Formula  Method  Remark  log10 of the upper limit to the high-pressure-limit rate constant (s⁻¹) at 200 °C  log10 of the upper limit to the high-pressure-limit rate constant (s⁻¹) at 300 °C  log10 of the upper limit to the high-pressure-limit rate constant (s⁻¹) at 400 °C
gas-phase reaction Ge(OtBu)4 → Ge(OtBu)3 + OtBu  a collision-limit estimate on r2SCAN-D4//PBE0-D3(BJ)  not checked against measurements  -18.3  -11.3  -6.5
gas-phase reaction Nb(iBu)F4 → NbF4 + iBu  a collision-limit estimate on PBE0-D3(BJ)  not checked against measurements  -4.0  0.2  3.1